Formula & Symmetry & System & Method & Electronic density of states near the Fermi level (within about 0.2 eV) [states/eV per atom] \\
\hline
Cu2SnTe3(010) & Imm2 & 19.3 Å film & r²SCAN+SOC & 0.084 \\
PtNiCu3 & Imm2 & - & DFT (PBEsol) & 0.699 \\